Relaxed structures from a DFT study of In on Hf's site next to N on O's site in HfO2 (P21/c)

They can include metastable forms and reference structures, such as a clean host or a free molecule. Learned potentials proposed many of the starting structures, and made any amorphous part.

A periodic cell (Hf47InNO95, charge +4), relaxed in r2SCAN:
144
Lattice="-4.2421 10.3633 -5.2226 4.2421 10.3633 5.2226 11.0983 -5.1817 -5.2226" pbc="T T T"
Hf 7.693 7.625 -9.036
O 6.34 6.467 -7.942
O 6.567 3.824 -7.793
O 6.718 9.115 -7.695
O 8.461 1.775 -6.989
O 3.44 6.867 -7.037
Hf 5.024 2.774 -6.731
Hf 0.001 8.009 -6.742
Hf 5.09 7.982 -6.741
O 8.507 7.017 -6.425
Hf 7.31 0.216 -6.288
In 7.198 5.139 -6.349
Hf 2.2 5.399 -6.308
Hf 2.188 10.58 -6.349
Hf 7.128 10.685 -6.322
O 3.907 9.491 -6.052
O 9.027 -0.859 -6.026
O 3.919 4.317 -6.013
O -1.213 9.49 -5.987
O 9.091 4.434 -5.929
O 8.795 9.006 -5.895
N 8.192 7.908 -5.608
O 10.847 -3.839 -5.352
O 10.888 6.515 -5.357
O 0.629 11.697 -5.351
O 5.726 1.301 -5.339
O 10.857 1.327 -5.328
O 0.63 6.518 -5.33
O 10.818 11.677 -5.312
O 5.69 11.757 -5.339
O 5.961 6.504 -5.206
O 6.167 3.778 -5.077
O 1.124 9.037 -5.119
O 6.15 9.118 -5.106
O 8.057 11.206 -4.497
O 8.057 0.892 -4.404
O 2.963 6.091 -4.425
O 2.933 11.238 -4.449
O -2.176 11.286 -4.33
Hf -0.454 10.149 -4.153
Hf 9.747 -0.195 -4.147
Hf 9.995 4.864 -4.104
Hf 4.639 4.967 -4.105
Hf 4.588 10.166 -4.118
Hf 9.766 15.305 -4.145
Hf 9.796 10.228 -4.028
Hf 1.844 12.763 -3.777
Hf 12.038 2.303 -3.691
Hf 6.855 2.375 -3.689
Hf 1.75 7.564 -3.706
Hf 12.003 7.561 -3.703
Hf 6.85 12.746 -3.701
Hf 11.997 12.758 -3.69
Hf 6.755 7.715 -3.615
O 8.645 -1.74 -3.404
O 3.457 3.484 -3.394
O 8.552 3.626 -3.406
O -1.663 8.686 -3.374
O 3.465 8.656 -3.393
O 8.56 8.706 -3.365
O 3.513 13.84 -3.425
O 8.545 13.819 -3.423
O -1.64 13.808 -3.239
O 10.416 6.412 -2.772
O 0.231 11.646 -2.759
O 5.304 1.259 -2.736
O 10.377 1.282 -2.716
O 0.167 6.467 -2.718
O 5.266 6.475 -2.684
O 5.28 11.606 -2.716
O 10.419 11.594 -2.694
O 5.336 16.817 -2.719
O 5.815 -1.26 -2.514
O 0.664 3.936 -2.509
O 5.779 3.94 -2.493
O 10.962 3.882 -2.5
O 0.669 9.131 -2.5
O 5.777 9.094 -2.482
O 10.898 9.088 -2.498
O 0.805 14.334 -2.54
O 5.808 14.281 -2.496
O 7.722 6.717 -2.071
O 12.782 1.567 -1.825
O 2.498 1.702 -1.803
O 7.618 1.746 -1.813
O 2.484 6.898 -1.794
O 12.713 6.91 -1.823
O 7.616 12.015 -1.849
O 2.48 12.121 -1.809
O 2.532 17.277 -1.808
Hf -0.91 2.808 -1.554
Hf -0.52 13.149 -1.643
Hf 4.211 2.798 -1.524
Hf 9.286 2.878 -1.527
Hf -0.902 7.999 -1.523
Hf 4.185 7.959 -1.488
Hf 9.342 7.968 -1.528
Hf 4.234 13.181 -1.51
Hf 1.32 0.212 -1.082
Hf 1.314 5.396 -1.107
Hf 6.434 5.403 -1.104
Hf 11.574 5.394 -1.074
Hf 1.399 10.559 -1.101
Hf 6.42 10.576 -1.053
Hf 1.379 15.825 -1.067
O 3.004 4.255 -0.75
O 8.122 4.308 -0.767
O 13.265 4.275 -0.797
O 8.103 9.388 -0.778
O 3.065 9.503 -0.795
O 3.041 14.678 -0.797
O 4.85 6.492 -0.091
O 10.002 6.515 -0.126
O 4.856 11.695 -0.1
O 0.228 3.852 0.09
O 5.361 3.856 0.098
O 10.463 3.872 0.102
O 0.31 8.984 0.12
O 5.346 9.017 0.126
O 10.482 9.023 0.106
O 5.366 14.215 0.11
O 0.143 14.256 0.059
O 0.251 19.387 0.107
O 7.229 6.143 0.732
O 2.075 6.006 0.796
O 12.326 6.065 0.793
O 2.05 11.201 0.829
O 7.199 11.258 0.779
O 2.068 16.429 0.819
Hf 3.8 4.975 1.071
Hf 8.915 4.995 1.088
Hf 3.791 10.143 1.12
Hf 8.901 10.134 1.08
Hf 3.803 15.339 1.087
Hf 6.016 7.572 1.531
Hf 11.135 7.559 1.517
Hf 6 12.735 1.527
O 2.616 8.605 1.816
O 2.591 13.835 1.786
O 7.706 8.685 1.851
O 4.448 6.434 2.516
O 4.423 11.624 2.502
O 4.916 9.112 2.743
Hf 3.362 7.97 3.703

A periodic cell (Hf47InNO95, charge +3, net moment 1 μB), relaxed in r2SCAN:
144
Lattice="-4.2421 10.3633 -5.2226 4.2421 10.3633 5.2226 11.0983 -5.1817 -5.2226" pbc="T T T"
Hf 7.698 7.616 -8.975
O 6.239 6.46 -7.971
O 6.58 3.831 -7.793
O 6.676 9.113 -7.703
O 8.462 1.761 -6.997
O 3.417 6.873 -7.033
Hf 5.039 2.779 -6.736
O 8.455 7.045 -6.695
Hf -0.008 8.007 -6.735
Hf 5.085 7.976 -6.738
In 7.223 5.191 -6.381
Hf 7.307 0.213 -6.294
Hf 2.197 5.397 -6.308
Hf 2.184 10.584 -6.34
Hf 7.162 10.648 -6.316
O 9.027 -0.866 -6.023
O 3.915 4.311 -6.015
O -1.22 9.486 -5.977
O 3.889 9.486 -6.044
O 9.085 4.416 -5.917
O 8.777 9.055 -5.895
N 8.237 7.818 -5.613
O 10.851 -3.842 -5.346
O 5.725 1.303 -5.341
O 10.854 1.325 -5.327
O 0.628 6.515 -5.327
O 10.886 6.502 -5.347
O 0.616 11.698 -5.341
O 5.702 11.742 -5.341
O 10.825 11.667 -5.329
O 5.936 6.499 -5.225
O 6.184 3.791 -5.09
O 1.115 9.038 -5.11
O 6.134 9.116 -5.101
O 8.068 11.228 -4.5
O 2.93 11.255 -4.451
O 8.058 0.897 -4.413
O 2.963 6.087 -4.426
O -2.191 11.269 -4.314
Hf 9.745 -0.205 -4.139
Hf 9.987 4.867 -4.103
Hf 4.649 4.968 -4.115
Hf -0.462 10.149 -4.137
Hf 4.587 10.167 -4.121
Hf 9.783 10.189 -4.053
Hf 9.76 15.31 -4.144
Hf 1.815 12.762 -3.754
Hf 12.035 2.3 -3.688
Hf 6.859 2.379 -3.697
Hf 1.749 7.56 -3.704
Hf 12.008 7.556 -3.7
Hf 6.78 7.714 -3.653
Hf 6.858 12.736 -3.704
Hf 11.986 12.745 -3.695
O 8.612 -1.728 -3.401
O 3.463 3.478 -3.4
O 8.553 3.618 -3.399
O -1.667 8.677 -3.369
O 3.455 8.663 -3.392
O 8.545 13.823 -3.417
O 3.491 13.852 -3.413
O 8.527 8.765 -3.318
O -1.628 13.834 -3.293
O 10.421 6.413 -2.768
O 5.304 1.263 -2.733
O 10.388 1.272 -2.715
O 0.167 6.462 -2.716
O 5.277 6.477 -2.701
O 0.211 11.648 -2.739
O 5.285 11.607 -2.718
O 10.417 11.584 -2.707
O 5.322 16.812 -2.719
O 5.801 -1.259 -2.507
O 0.667 3.932 -2.5
O 5.782 3.941 -2.498
O 10.957 3.881 -2.497
O 0.664 9.128 -2.494
O 5.781 9.089 -2.488
O 10.897 9.078 -2.497
O 0.769 14.317 -2.52
O 5.803 14.279 -2.495
O 7.736 6.703 -2.096
O 12.788 1.564 -1.833
O 2.5 1.703 -1.796
O 7.62 1.736 -1.82
O 2.487 6.896 -1.802
O 12.721 6.903 -1.817
O 7.623 12.013 -1.846
O 2.495 12.1 -1.814
O 2.532 17.262 -1.814
Hf -0.605 13.146 -1.601
Hf -0.901 2.804 -1.537
Hf 4.212 2.803 -1.524
Hf 9.294 2.86 -1.523
Hf -0.91 7.997 -1.518
Hf 4.192 7.961 -1.498
Hf 9.333 7.974 -1.529
Hf 4.234 13.177 -1.512
Hf 1.316 0.214 -1.073
Hf 1.316 5.395 -1.102
Hf 6.441 5.407 -1.115
Hf 11.568 5.395 -1.075
Hf 1.39 10.563 -1.099
Hf 6.425 10.572 -1.057
Hf 1.371 15.807 -1.075
O 3.017 4.274 -0.773
O 8.122 4.295 -0.765
O 13.258 4.272 -0.801
O 3.059 9.494 -0.792
O 3.04 14.668 -0.79
O 8.09 9.374 -0.746
O 4.865 6.498 -0.107
O 9.991 6.513 -0.128
O 4.86 11.692 -0.102
O 0.236 3.845 0.112
O 5.365 3.857 0.1
O 10.461 3.865 0.105
O 0.307 8.984 0.128
O 5.345 9.019 0.126
O 10.475 9.025 0.108
O 0.168 14.236 0.07
O 5.364 14.212 0.116
O 0.244 19.38 0.105
O 7.237 6.151 0.718
O 2.084 6.022 0.785
O 12.309 6.06 0.792
O 2.058 11.206 0.824
O 7.198 11.257 0.782
O 2.07 16.425 0.815
Hf 3.8 4.967 1.073
Hf 8.91 4.987 1.087
Hf 3.792 10.139 1.118
Hf 8.898 10.133 1.088
Hf 3.799 15.334 1.092
Hf 6.015 7.569 1.526
Hf 11.124 7.556 1.52
Hf 6.002 12.734 1.53
O 2.614 8.61 1.819
O 2.596 13.833 1.798
O 7.696 8.69 1.865
O 4.453 6.434 2.503
O 4.425 11.622 2.504
O 4.916 9.111 2.744
Hf 3.36 7.969 3.702

A periodic cell (Hf47InNO95, charge +1, net moment 1 μB), relaxed in r2SCAN:
144
Lattice="-4.2421 10.3633 -5.2226 4.2421 10.3633 5.2226 11.0983 -5.1817 -5.2226" pbc="T T T"
Hf 7.735 7.545 -8.899
O 6.115 6.469 -8
O 6.616 3.878 -7.782
O 6.66 9.123 -7.725
O 8.48 1.759 -7.004
O 3.377 6.907 -7.023
O 8.446 6.969 -6.948
Hf 5.085 2.8 -6.752
Hf 5.099 7.986 -6.769
Hf -0.022 7.986 -6.745
In 7.297 5.309 -6.39
Hf 7.334 0.238 -6.309
Hf 2.205 5.399 -6.31
Hf 2.174 10.576 -6.319
Hf 7.31 10.601 -6.324
O 9.046 -0.853 -6.037
O 3.931 4.323 -6.027
O -1.21 9.464 -5.998
O 3.892 9.497 -6.035
O 9.038 9.53 -6.042
O 9.081 4.359 -5.883
O 10.862 -3.856 -5.344
O 5.73 1.311 -5.348
O 10.853 1.335 -5.33
O 0.641 6.517 -5.332
O 5.829 6.545 -5.284
O 10.841 6.502 -5.301
O 0.609 11.712 -5.327
O 5.726 11.713 -5.331
O 10.853 11.692 -5.332
O 6.22 3.817 -5.093
O 1.116 9.033 -5.102
O 6.189 9.093 -5.145
O 8.052 0.865 -4.415
O 2.965 6.064 -4.41
O -2.18 11.23 -4.398
O 8.034 11.224 -4.411
O 2.915 11.256 -4.416
Hf 9.759 10.156 -4.15
Hf 9.78 -0.214 -4.134
Hf 9.9 4.903 -4.05
Hf 4.676 4.963 -4.135
Hf -0.461 10.148 -4.12
Hf 4.602 10.192 -4.149
Hf 9.769 15.325 -4.14
Hf 6.876 2.359 -3.703
Hf 12.015 2.35 -3.694
Hf 1.761 7.558 -3.698
Hf 12.033 7.563 -3.705
Hf 6.723 7.718 -3.743
Hf 6.862 12.742 -3.7
Hf 11.985 12.744 -3.699
Hf 1.744 12.751 -3.674
N 8.061 6.065 -3.5
O 8.585 -1.712 -3.422
O 8.617 3.434 -3.407
O 3.485 3.457 -3.431
O 3.5 8.634 -3.415
O 8.571 8.609 -3.438
O -1.657 8.681 -3.361
O -1.63 13.8 -3.41
O 8.565 13.821 -3.426
O 3.444 13.889 -3.394
O 5.294 1.239 -2.733
O 10.421 1.261 -2.72
O 10.513 6.44 -2.707
O 0.188 6.45 -2.716
O 5.347 6.457 -2.665
O 0.184 11.624 -2.705
O 5.286 11.619 -2.72
O 10.424 11.603 -2.73
O 5.307 16.799 -2.733
O 5.787 -1.265 -2.506
O 0.705 3.928 -2.5
O 5.781 3.906 -2.5
O 10.936 3.91 -2.483
O 0.683 9.113 -2.491
O 5.794 9.104 -2.487
O 10.907 9.105 -2.494
O 0.675 14.289 -2.493
O 5.792 14.286 -2.499
O 7.9 6.516 -2.182
O 2.536 17.21 -1.854
O 2.506 1.701 -1.819
O 7.605 1.709 -1.803
O 12.738 1.735 -1.795
O 2.497 6.906 -1.788
O 12.759 6.923 -1.784
O 2.506 12.09 -1.805
O 7.62 12.058 -1.811
Hf -0.868 2.811 -1.513
Hf 4.195 2.787 -1.533
Hf 9.318 2.795 -1.513
Hf -0.9 8.02 -1.493
Hf 4.193 7.985 -1.497
Hf 9.442 8.014 -1.541
Hf -0.917 13.154 -1.502
Hf 4.223 13.188 -1.518
Hf 1.323 0.208 -1.08
Hf 6.363 5.309 -1.052
Hf 1.317 5.391 -1.088
Hf 11.588 5.408 -1.075
Hf 1.327 10.587 -1.087
Hf 6.436 10.584 -1.081
Hf 1.325 15.753 -1.08
O 3.053 4.309 -0.805
O 8.106 4.252 -0.773
O 13.288 4.316 -0.819
O 8.107 9.357 -0.813
O 3.055 9.516 -0.816
O 3.038 14.665 -0.781
O 4.852 6.5 -0.092
O 9.987 6.532 -0.134
O 4.877 11.701 -0.113
O 0.252 3.841 0.119
O 5.367 3.865 0.115
O 10.455 3.866 0.111
O 0.319 9.006 0.125
O 5.351 9.022 0.112
O 10.481 9.031 0.096
O 0.241 14.207 0.125
O 5.367 14.215 0.111
O 0.254 19.383 0.099
O 7.263 6.194 0.627
O 2.059 6.022 0.823
O 12.282 6.042 0.813
O 2.078 11.232 0.811
O 7.197 11.228 0.781
O 2.084 16.436 0.804
Hf 3.765 4.954 1.114
Hf 8.904 4.973 1.07
Hf 3.795 10.147 1.094
Hf 8.901 10.128 1.08
Hf 3.797 15.34 1.094
Hf 6.005 7.561 1.52
Hf 11.12 7.554 1.527
Hf 6.005 12.735 1.512
O 2.634 8.626 1.793
O 7.702 8.673 1.835
O 2.631 13.836 1.813
O 4.439 6.437 2.503
O 4.438 11.621 2.493
O 4.938 9.106 2.722
Hf 3.369 7.987 3.699
